First-principles data

p(2×1)-O/Mo(110) (0.5 ML, threefold hollow), surface Mo atom (bonded to 2 O and 10 Mo, and to N of the adsorbate; 1.0 Å below the adsorbate-free surface's top heavy atom) beside the adsorbed product of the step SiH3(NiPr2) → SiH3* + NiPr2*, at a coverage of 0.89/nm² / r²SCAN+rVV10 (remark: the product may have lower forms) / d_min(Mo–O): 2.04 Å / maximum bond distance r_max(Mo–O): 2.08 Å / shortest Mo-Mo bond distance: 2.54 Å / longest Mo–Mo bond: 3.30 Å / d(Mo–N_ads): 2.28 Å
ordered Ga0.125Al0.875N (space group Cm), cerium substitutional on gallium (Ce_Ga), ordered alloy, chemical potentials referenced to the elemental phases / rev-vdW-DF2 with HSE06 band edges (remark: not checked against measurements) / defect formation energy E^f for a mid-gap Fermi level: 1.18 eV / defect charge state q (EF at midgap): 1 e
amorphous indium gallium zinc oxide with an atomic ratio of In:Ga:Zn = 3:1:2, In atom (with a share of the trapped electrons; neighbours O at 2.20, 2.28, 2.29 and 2.38 Å; H at 1.83 Å; nearest metal Ga at 2.63 Å; 1.83 Å from the defect) at an O vacancy with one H 2.8 Å away (charge -1; as H on metal; the missing O was bonded to 1 In, 1 Ga and 2 Zn; the metals nearest to the vacant site are Ga at 1.5 Å, In at 1.8 Å, Zn at 2.7 Å, Zn at 2.9 Å and Zn at 3.0 Å) / HSE06 ΔSCF on r²SCAN geometries (remark: not checked against measurements; a learned potential made the glass; it may ionize in a larger cell; metals trap two of the electrons, and in HSE06 such forms are almost never as stable as charge +1; without the cell's charged background, about 0.2 eV higher per unit of positive charge) / indium 3d core-level binding energy minus its mean value in the film without defects: -0.79 eV
Ti-N bond-breaking reaction in wet etching of an oxidized titanium nitride surface (modeled as the cluster TiF3-NHTi(OH)3) by aqueous H3PO4, microsolvated by 3 extra waters, 1 mol/L etchant, metal binds the entering ligand first / ωB97M-V/C-PCM//B3LYP-D4 (remark: this method missed its lab check; includes the metal's uptake of water; the metal may hold too few waters; forms with a further bridge, which can be much lower, were left out) / ΔG of the reactant complex vs. separated reactants (25 °C): -68.2 kJ/mol / ΔG‡(TS1) vs. separated reactants (Ti–O formation, 25 °C): -64.2 kJ/mol / relative Gibbs energy ΔG of the intermediate (bond uncleaved, incoming non-water group bound to the metal, 25 °C, separated reactants as zero): -117.5 kJ/mol / ΔG of the product complex vs. separated reactants (25 °C): -167.1 kJ/mol
Ge(111), with one H on each top Ge atom, etch step (*Ge)SiCl3 + H2O(g) → *GeH + SiCl3(OH)(g) (H2O breaking the last Si-Ge back bond), 1.25 nm² cell / transition-state theory on HSE06-D3(BJ)//r²SCAN+rVV10 (remark: r2SCAN+rVV10 missed its lab check on barriers) / log10 of the reaction rate per free site in s⁻¹ from the gas phase at 1 Torr and 25 °C: -23.8 / log10 of the reaction rate per free site in s⁻¹ from the gas phase at 1 Torr and 250 °C: -12.7 / log10 of the reaction rate per free site in s⁻¹ from the gas phase at 1 Torr and 600 °C: -6.7 / log₁₀[k(25 °C)/s⁻¹] for reaction from the adsorbed complex: -18.2 / log₁₀[k(250 °C)/s⁻¹] for reaction from the adsorbed complex: -6.2
theta-alumina (space group C2/m), oxygen divacancy (V_O–V_O), charge -1, spin 1/2, on the O site with 3 Al at a mean 1.83 Å and the O site with 3 Al at a mean 1.79 Å, about C1 symmetry, nucleus: Al with 3 O at 1.81 to 1.91 Å, 2.93 Å from the atom with the most spin / DFT-HSE06 / ²⁷Al CQ: -11.6 MHz / nuclear quadrupole coupling asymmetry η: 0.39 / local spin population from Voronoi analysis: 0.160 electrons / s contribution to the site's PAW-sphere spin magnetisation: 0.004 electrons / PAW-sphere p spin population of the atom: 0.036 electrons / atomic d spin population ρd (PAW sphere): 0.018 electrons
Si2H6/TaSi2(10-12) (Si termination, N(CH3)2 precoverage 3.9 nm⁻²), cell cross-section 1.53 nm^2 / rev-vdW-DF2 (remark: an adsorbed state may be short-lived) / maximum Si-H bond length within the adsorbate: 1.50 Å / intra-adsorbate Si–Si bond length: 2.35 Å
bare tetragonal SrTiO3(001), SrO-ended, ordered monolayer of the carboxylic acid C9H18O2 (R-COOH → RCOO* + H*, R = octyl, H* on a surface anion) / r²SCAN+rVV10 on rev-vdW-DF2 geometries (remark: not checked against measurements; a small difference, which magnifies errors) / differential reaction energy per molecule from 3.30 to 4.95 molecules/nm² (negative = favorable): -2.2 eV